Bi1 Se1 Te1 (space group C2/m) was studied in r2SCAN+rVV10 (remark: elastically unstable), where its crystal density equals 7.00 g/cm³.
Within r2SCAN+rVV10, SrAgBi2 (space group P4/nmm) is found to have a crystal density of 8.77 g/cm³.
Within r²SCAN, LaCu2SnSb (lanthanum copper tin antimonide) (space group P4/nmm) is found to have a crystal density of 7.82 g/cm³.
Within r²SCAN, La2PdAu3Sn4 intermetallic (space group P-4m2) is found to have a crystal density of 10 g/cm³.
Bi1 O9 P3 (space group C222_1) was studied in r²SCAN, where its crystal density equals 4.26 g/cm³.
Within r²SCAN, Nb2Cr3Mn (space group R-3m) is found to have a crystal density of 7.80 g/cm³.
Within r²SCAN, Mg5Sb4 (magnesium antimonide) (space group Cmce) is found to have a crystal density of 4.52 g/cm³.
TaCo2Ni (space group R-3m) was studied in r²SCAN, where its crystal density equals 12.5 g/cm³.
YPdCuSn2 intermetallic (space group I-4m2) was studied in r²SCAN, where its crystal density equals 7.78 g/cm³.
In3 S6 Sb1 (space group P2_1/m) was studied in r2SCAN+rVV10, where its crystal density equals 4.76 g/cm³.
Within r²SCAN, La6CoRhIn2 (space group P-1) is found to have a crystal density of 6.45 g/cm³.
CoPd2Cu intermetallic (space group P4/mmm) was studied in r²SCAN, where its crystal density equals 10.5 g/cm³.
NiMn3Cr8S16 (nickel manganese chromium sulfide) (space group R3m) was studied in r²SCAN, where its crystal density equals 3.77 g/cm³.
Within r²SCAN, Sr2Zn4GaSn3 (space group P-4m2) is found to have a crystal density of 6.18 g/cm³.
BaAgGe2 (barium silver germanide) (space group Cmcm) was studied in r²SCAN, where its crystal density equals 6.47 g/cm³.
UAu2Si2 (uranium gold silicide) (space group I4/mmm) was studied in r²SCAN, where its crystal density equals 12.2 g/cm³.
Within r2SCAN+rVV10, Sr2SnSe4 (strontium tin selenide) (space group P2_1/m) is found to have a crystal density of 4.85 g/cm³.
Within r²SCAN, O9 P3 Tl1 Zn1 (space group Pbcm) is found to have a crystal density of 4.22 g/cm³.
K2TeOF4 (space group Cmcm) was studied in r²SCAN, where its crystal density equals 3.53 g/cm³.
Ba6 Co2 N6 O1 (space group R-3) was studied in r²SCAN, where its crystal density equals 5.54 g/cm³.
Within r²SCAN, La2FeNiGe4 (lanthanum iron nickel germanide) (space group Amm2) is found to have a crystal density of 7.15 g/cm³.
Within r²SCAN, Ag5MgS4 (space group Immm) (remark: elastically unstable) is found to have a crystal density of 5.94 g/cm³.
Within r2SCAN+U, Sr2FeNbO6 (strontium iron niobium oxide) (space group P2_1/c) is found to have a crystal density of 5.57 g/cm³.
Within r²SCAN, Fe3RhAl4 (space group P4/mmm) is found to have a crystal density of 6.17 g/cm³.